crystal & symmetry & theory & formation energy [eV per atom] \\
\hline
SnSi3 & P3m1 & LAK & 0.2 \\